{"compound": "monoclinic Mg₃GeC₂N₆", "space_group": "C2/m, no. 12", "method": "revTPSS", "remark": "doubtful: it includes the strain energy of another functional's geometry", "MgCN₂–MgGeN₂ mixing energy (R3̄m endmembers as reference) [meV atom⁻¹]": 204.0}